We ran DD-PBE0 on HSE06 geometries on the nitrogen–carbon complex (N_O–C_O) in alpha-aluminum(III) oxide (space group R-3c) (charge +1, spin 1, about C1 symmetry, nucleus: Al with 4 O at 1.75 to 2.18 Å, 1 N at 1.90 Å and 1 C at 2.02 Å, 2.02 Å from the atom with the most spin) (remark: the ground state is unsure; the sign means little, as η is near 1) and found that its ²⁷Al quadrupolar coupling constant is -8.99 MHz.
We ran DD-PBE0 on HSE06 geometries on hydrogen in an interstitial position (H_i) in wurtzite aluminium nitride (space group P6_3mc) (charge 0, spin 1/2, about C3v symmetry, nucleus: Al with 4 N at 1.89 Å, 3.8 Å from the atom with the most spin, mean of 3 alike) (remark: this charge is never the stable one) and found that its ²⁷Al quadrupolar coupling constant is 1.55 MHz and its integrated spin magnetization in the atom's Voronoi volume is 0.003 electrons.